{"formula": "Zr₄Ru₃Si", "sg": "Im3̄m, No. 229", "xc": "r2SCAN meta-GGA", "density ρ [g/cc]": 8.23, "E_coh [eV per atom]": 6.36, "electronic density of states at the Fermi level N(EF) [per eV per atom]": 0.795}
{"formula": "Nd6Dy9H4O15F11", "sg": "Cm", "xc": "r2SCAN meta-GGA", "density ρ [g/cc]": 7.53, "energy above the convex hull of competing phases [meV atom⁻¹]": 28}
{"formula": "Rh₂NbSn", "sg": "I4/mmm, No. 139", "xc": "r2SCAN meta-GGA", "density ρ [g/cc]": 10.75, "energy above the convex hull of competing phases [meV atom⁻¹]": 65, "E_coh [eV per atom]": 5.64, "electronic density of states at the Fermi level N(EF) [per eV per atom]": 0.56}
{"formula": "half-Heusler TiCoSn", "xc": "r2SCAN meta-GGA", "density ρ [g/cc]": 7.17, "energy above the convex hull of competing phases [meV atom⁻¹]": 91, "E_coh [eV per atom]": 4.47, "electronic density of states at the Fermi level N(EF) [per eV per atom]": 1.41}